Simulation summary

| compound | space group | system | method | remark | result |
|---|---|---|---|---|---|
| orthorhombic V<sub>2</sub>IrB<sub>2</sub> | Pnnm | r2SCAN structure, axes c < a < b | HSE06 | - | ⟨v<sub>F</sub>⟩ 4.21 ×10⁵ m/s |
| zinc-blende GaP | F-43m | Ge on Ga's site, charge +1, no free-carrier scattering, 1e20 defects/cm³ | r2SCAN + T-matrix and Boltzmann transport | this method missed its lab check on dopants that give free carriers; the defect's scattering is probably a little low | average inverse phonon lifetime due to defects at 0.5 THz 0.00053 ns⁻¹; average inverse phonon lifetime due to defects at 1 THz 0.0086 ns⁻¹; average inverse phonon lifetime due to defects at 1.5 THz 0.046 ns⁻¹; average inverse phonon lifetime due to defects at 2 THz 0.24 ns⁻¹; average inverse phonon lifetime due to defects at 3 THz 6.1 ns⁻¹ |
| amorphous InGaZnO4 of low density (5.53 g/cm³) | - | O atom (bonded to 1 In and 2 Zn; 3.50 Å from the defect) at an O vacancy holding one H (charge -1; as H on metal; the missing O was bonded to 2 In and 1 Ga; nearest metals In at 1.4 Å, In at 2.1 Å, Ga at 2.7 Å, Ga at 3.2 Å and Zn at 3.2 Å) | r2SCAN | not checked against measurements; a learned potential made the glass; it may ionize in a larger cell; metals trap two of the electrons, and in HSE06 such forms are almost never as stable as charge +1; without the cell's charged background, about 0.2 eV higher per unit of positive charge; with the core hole its sign may differ | O 1s BE shift (initial state only) vs. mean O BE of the defect-free film 0.10 eV; initial-state ΔBE(O 1s) vs. the same atom without the defect 0.05 eV |
| In-Ga-Zn oxide (amorphous, 1:1:2 metal atomic ratio) | - | Zn atom (neighbours O at 1.91, 1.94 and 2.04 Å; H at 1.68 Å; nearest metal Zn at 2.72 Å; 1.68 Å from the defect) at an O vacancy holding one H (charge +1; as H on metal; the missing O was bonded to 1 In, 1 Ga and 2 Zn; nearest metals Zn at 2.0 Å, Zn at 2.0 Å, In at 2.2 Å, Ga at 2.5 Å and Zn at 3.4 Å) | LAK ΔSCF on r2SCAN geometries | not checked against measurements; a learned potential made the glass; without the cell's charged background, about 0.2 eV higher per unit of positive charge | zinc 2p core-level binding energy minus its mean value in the film without defects 0.42 eV |
| wurtzite CdS | P63mc | Zn on Cd's site | r2SCAN+rVV10 | - | Q<sub>Bader</sub>(Zn), q = 0 0.98 e |
| removal of one bromine atom from an isolated CBr<sub>2</sub> molecule to leave CBr | - | - | CCSD(T)//ωB97X-D3(BJ) | not checked against measurements | energy required to break the bond at T = 0 K 2.64 eV |
| amorphous Nb2O5 | - | one Ne atom | rev-vdW-DF2 on r2SCAN+rVV10 geometries | not checked against measurements; a learned potential made the glass; in some cells the top is approximate, as no saddle converged | median percolation barrier for permeation through 5 glass cells, each measured from the free gas 0.95 eV; median migration energy E<sub>m</sub> of 5 model cells (deepest site to the peak of the lowest-barrier path across the glass) 1.05 eV |
| the gas-phase protolysis TiCpCl3 + HCOOH → Ti(HCOO)CpCl2 + HCl | - | - | PW6B95-D3(BJ)//ωB97X-D3(BJ) | the same calculation in ωB97M-V missed its lab check on transition metals' reaction enthalpies | enthalpy change of the reaction at 298 K 20.1 kJ mol⁻¹ |